Simulation summary

Within PW91, a (111)-oriented slab of LiAu₃ (approximately 9 Å thick, with Hg on the outermost Au sites) is found to have an average DOS within approximately ±0.2 eV of the Fermi level of 0.184 states/eV per atom. Within r²SCAN, the (100) surface of Ni2Cu5 [C2/m] (12.4 Å film) is found to have an average DOS within approximately ±0.2 eV of the Fermi level of 0.592 states/eV per atom. A (001)-oriented slab of Ti₃GaAl₂ (t_film ≈ 14 Å, surface ∥ parent {101}_tet) was studied in rSCAN, where its average DOS within approximately ±0.2 eV of the Fermi level equals 0.975 states/eV per atom. The (001) surface plane of TaNb₂C₃ [I4/mmm, No. 139] (thickness t = 6.7 Å) was studied in PW91, where its average DOS within approximately ±0.2 eV of the Fermi level equals 0.387 states/eV per atom.